Calculated properties

α-cristobalite SiO2(101) with 4.9 single Si-OH groups per nm², reaction O-Mn(C5H5)* + N2H4 → O-Mn(NHNH2)* + CpH (co-reactant's ligand exchange; following O-H* + MnCp2 → O-Mn(C5H5)* + CpH; the grafted Mn is bonded to one O and one OH of the surface), slab model with a 1.63 nm² lateral cell by ωB97M-V//r2SCAN+rVV10 (remark: r2SCAN+rVV10 missed its lab check on barriers; other bonds change too; the reference surface isn't in its lowest form) → reverse barrier (from the adsorbed products) 0.75 eV, overall barrier (largest rise from any state to a later one, desorption included) 1.51 eV
O_3≡Si• defect near the interface of SiO2 on the polar faces of 4H-SiC, 4.6 Å into the amorphous SiO2 from interface 1, the Si face, (0001), of 4H-SiC against SiO2, total charge 0, reaction: Si-H + H2S → Si-SH + H2 by r2SCAN+rVV10 (remark: one path at one site in one model; an end point may not be fully relaxed; the path dips below its end; the products have a lower arrangement; not checked against measurements) → reverse barrier 2.23 eV, reaction energy (final less initial state) -0.25 eV
clean AlN(0001) (2×2) Al-adatom surface, reaction PH3(g) → PH2* + H* (dissociative adsorption; PH2 goes to the Al rest atom and H to the Al adatom) at an adatom and the nearest rest atom (bare Al and bare Al), simulation box cross-sectional area: 1.00 nm2 by RPBE//r2SCAN+rVV10 (remark: r2SCAN+rVV10 missed its lab check on barriers; a lower path may exist; one fragment hasn't reached its own site; other bonds change too) → reverse barrier 1.34 eV
otherwise H-covered Ge(110), reaction SiH2CH3* + H* → SiH2* + CH4(g) (elimination from an adsorbed fragment; the group's CH3 leaves with the other site's H) at two bonded surface atoms (Ge-SiH2CH3 and Ge-H), 1.36 nm² cell by HSE06-D3(BJ)//r2SCAN+rVV10 (remark: not checked against measurements; other bonds change too) → reverse barrier (from the adsorbed products) 1.23 eV
(0001) face of beta-Si3N4 bearing 6.0 chlorine atoms and 6.0 NH groups per square nanometer, etch step (*N)2(*NH)SiCl + HCl(g) → (*N)(*NH)SiCl2 + *NH (HCl breaking the Si-N back bond (to *N)), simulation box with 1.50 nm² in-plane area by HSE06-D3(BJ)//r2SCAN+rVV10 with a ωB97M-V cluster correction (remark: r2SCAN+rVV10 missed its lab check on barriers; a higher saddle may lie on the way; the product is barely a minimum; the saddle covers only a later part of the step; the saddle covers only part of the step; the saddle may be that of another motion) → reverse barrier 0.02 eV
(110) surface of silicon with every outermost atom terminated by a single hydrogen atom, etch step (*Si)(*SiH)2SiH + H2O(g) + H2O(g) → (*SiH)2SiH(OH) + *SiH + H2O(g) (H2O breaking the Si-Si back bond, with a second H2O as the proton's relay), simulation box with 1.25 nm² in-plane area by HSE06-D3(BJ)//r2SCAN+rVV10 (remark: r2SCAN+rVV10 missed its lab check on barriers; a higher saddle may lie on the way; a lower path may exist; the saddle covers only a later part of the step; the saddle covers only part of the step) → reverse barrier (from the adsorbed products) 1.65 eV
clean Si0.5Ge0.5(100)-p(2×2) with buckled dimers, etch step (*Ge)(*Si)(*SiI)GeI → (*Ge)(*Si)GeI2 + *Si (I moving from its neighbour; once the site has reacted with 1 I2), simulation box with 1.22 nm² in-plane area by RPBE//r2SCAN+rVV10 (remark: r2SCAN+rVV10 missed its lab check on barriers; a higher saddle may lie on the way; one random arrangement of the alloy; other bonds change too; the product isn't quite the equation's; the saddle covers only a later part of the step; the saddle covers only part of the step) → reverse barrier 0.10 eV
Si DB backed by three Si atoms near the Si(001)/SiO2 interface, interface model 3, 0.8 Å into the Si from interface 2, total charge 0, reaction: Si• + NH3 → Si-NH2 + H by HISS (remark: one path at one site in one model; the bonds that change differ from those named; the released atom ends up bonded, not free; the products have a lower arrangement; not checked against measurements) → reverse barrier 0.87 eV
adsorbate-free GaAs(110), etch step *GaF + F2(g) → *GaF-F + F (on 1 As), where F is shared with Ga (F2 splitting its F-F bond; once the site has reacted with 1 F2), simulation box with 1.35 nm² in-plane area by HSE06-D3(BJ)//r2SCAN+rVV10 (remark: not checked against measurements; a barrierless path may exist; a higher saddle may lie on the way; a lower path may exist; the molecule first splits at other atoms; the saddle covers only a later part of the step; the saddle covers only part of the step) → reverse barrier 0.01 eV
near-interface Ge dangling bond with three Ge–Si back bonds in the SiO2/unstrained Si0.75Ge0.25(001) system, 0.5 Å into the Si0.75Ge0.25 from interface 2, total charge +1, reaction: Ge-H + H in a bond of the channel → bare Ge + H2 by HSE06 hybrid DFT (remark: one path at one site in one model; may include a change elsewhere in the stack; this method missed its lab check) → reverse barrier 0.67 eV
oxygen vacancy (V_O) in the vicinity of the Al2O3/GaN(0001) interface, 2.9 Å into the amorphous Al2O3 from interface 2, the N face, (000-1), of GaN against Al2O3, total charge +1, reaction: H in the O vacancy → the vacancy + H on a nearby anion by r2SCAN meta-GGA (remark: one path at one site in one model; the products have a lower arrangement; not checked against measurements) → reverse barrier 0.36 eV, reaction energy (final less initial state) 2.00 eV
otherwise clean GaN(10-10) surface, reaction Zn(C2H5)2(g) + NH2* → NH(ZnC2H5)* + C2H6(g) (exchange with a surface group; the two bonds swap partners) at a surface Ga atom, adjacent N-H group, surface supercell of 1.32 nm² by r2SCAN+rVV10 (remark: not checked against measurements; a barrierless path may exist; a higher saddle may lie on the way; the saddle covers only a later part of the step; the saddle covers only part of the step) → reverse barrier (from the adsorbed products) 0.43 eV